Q: What does r2SCAN+rVV10 give for an F atom (in F3Nb; bonded to Nb; one of 3 alike) of the adsorbed product of the step O-H* + O-NbF4* → (O)2NbF3* + HF (earlier: NbF5 monomer binds at O-H and loses F as HF) on amorphous SiO2 with 4.1 OH per nm² (coverage 0.69 per nm²) (remark: one small patch, and a learned potential made the glass; the surface is metastable, as it has a lower form; the product may have lower forms)?
A: The F–Nb bond length is 1.90 angstrom and the vertical offset Δz from the highest non-H atom of the pre-adsorption surface is -1.5 angstrom.